Within DFT-r2SCAN, Zn on Ti's site next to a vacancy of Ti in α-Ti [P63/mmc] (in the lowest form on its migration path) (remark: a rival form or path lies close; the same calculation in PBEsol missed its lab check) is found to have a lowest principal value of the elastic dipole (positive if it expands the crystal) of -8.6 eV, a middle principal value of the elastic dipole (positive if it expands the crystal) of -6.3 eV and a highest principal value of the elastic dipole (positive if it expands the crystal) of -5.5 eV.

Within DFT-HSE06, Ar_i in cubic diamond (carbon) (lowest-energy state along the hop path) (remark: the same calculation in r2SCAN missed its lab check) is found to have a lowest principal value of the elastic dipole (positive if it expands the crystal) (charge 0) of 19.8 eV, a middle principal value of the elastic dipole (positive if it expands the crystal) (charge 0) of 66.2 eV and a highest principal value of the elastic dipole (positive if it expands the crystal) (charge 0) of 69.4 eV.

Within RPBE, W_Ta in WC-type tantalum nitride (remark: not checked against measurements) is found to have a lowest principal value of the elastic dipole (positive if it expands the crystal) of -3.6 eV, a middle principal value of the elastic dipole (positive if it expands the crystal) of -3.2 eV and a highest principal value of the elastic dipole (positive if it expands the crystal) of -3.2 eV.

Within DFT-PBEsol, Ni_i in B1 magnesium oxide (lowest-energy state along the hop path) (remark: not checked against measurements) is found to have a lowest principal value of the elastic dipole (positive if it expands the crystal) (charge 0) of 13.3 eV, a middle principal value of the elastic dipole (positive if it expands the crystal) (charge 0) of 21.0 eV and a highest principal value of the elastic dipole (positive if it expands the crystal) (charge 0) of 35.0 eV.

Sc_Si in 4H-silicon carbide (energetically preferred configuration in each charge state) was studied in DFT-HSE06 (remark: not checked against measurements), where its lowest principal value of the elastic dipole (positive if it expands the crystal) (charge 0) equals 9.9 eV, its middle principal value of the elastic dipole (positive if it expands the crystal) (charge 0) equals 14.7 eV and its highest principal value of the elastic dipole (positive if it expands the crystal) (charge 0) equals 15.6 eV.

Within DFT-HSE06, O_i-H_i in alpha-quartz silica (energetically preferred configuration in each charge state) (remark: not checked against measurements) is found to have a lowest principal value of the elastic dipole (positive if it expands the crystal) (charge +1, Fermi level at the valence band top) of 0.4 eV, a middle principal value of the elastic dipole (positive if it expands the crystal) (charge +1, Fermi level at the valence band top) of 1.5 eV and a highest principal value of the elastic dipole (positive if it expands the crystal) (charge +1, Fermi level at the valence band top) of 4.1 eV.

Within DD-r²SCAN, Si_Zr-F_O in monoclinic zirconia (energetically preferred configuration in each charge state) (remark: not checked against measurements) is found to have a lowest principal value of the elastic dipole (positive if it expands the crystal) (charge -1, Fermi level at the valence band top) of 5.0 eV, a middle principal value of the elastic dipole (positive if it expands the crystal) (charge -1, Fermi level at the valence band top) of 9.8 eV and a highest principal value of the elastic dipole (positive if it expands the crystal) (charge -1, Fermi level at the valence band top) of 14.7 eV.

V_Mo-Zr_Mo in body-centered cubic molybdenum (lowest-energy state along the hop path) was studied in DFT-PBEsol (remark: this method missed its lab check), where its lowest principal value of the elastic dipole (positive if it expands the crystal) equals -4.9 eV, its middle principal value of the elastic dipole (positive if it expands the crystal) equals -0.4 eV and its highest principal value of the elastic dipole (positive if it expands the crystal) equals -0.4 eV.

Within DFT-r2SCAN, O_i-Ti_Hf in baddeleyite-type hafnium oxide (energetically preferred configuration in each charge state) (remark: not checked against measurements) is found to have a lowest principal value of the elastic dipole (positive if it expands the crystal) (charge -2, Fermi level at the valence band top) of -8.3 eV, a middle principal value of the elastic dipole (positive if it expands the crystal) (charge -2, Fermi level at the valence band top) of -5.6 eV and a highest principal value of the elastic dipole (positive if it expands the crystal) (charge -2, Fermi level at the valence band top) of 4.8 eV.

Within DFT-PBEsol, Zr_Ni in orthorhombic nickel monosilicide [Pnma] (remark: not checked against measurements) is found to have a lowest principal value of the elastic dipole (positive if it expands the crystal) of 15.0 eV, a middle principal value of the elastic dipole (positive if it expands the crystal) of 17.6 eV and a highest principal value of the elastic dipole (positive if it expands the crystal) of 19.9 eV.

Within DFT-HSE06, Zr_i in wurtzite gallium nitride [P6_3mc] (lowest-energy state along the hop path) (remark: a rival form or path lies close; not checked against measurements) is found to have a lowest principal value of the elastic dipole (positive if it expands the crystal) (charge +2, Fermi level at the valence band top) of 26.9 eV, a middle principal value of the elastic dipole (positive if it expands the crystal) (charge +2, Fermi level at the valence band top) of 32.5 eV and a highest principal value of the elastic dipole (positive if it expands the crystal) (charge +2, Fermi level at the valence band top) of 33.3 eV.

Within DD-r²SCAN, Fe_i in zincblende Si0.5Ge0.5 (ordered alloy, ground-state structure in each charge state) (remark: not checked against measurements) is found to have a lowest principal value of the elastic dipole (positive if it expands the crystal) (charge +1, Fermi level at the valence band top) of 3.3 eV, a middle principal value of the elastic dipole (positive if it expands the crystal) (charge +1, Fermi level at the valence band top) of 3.3 eV and a highest principal value of the elastic dipole (positive if it expands the crystal) (charge +1, Fermi level at the valence band top) of 4.2 eV.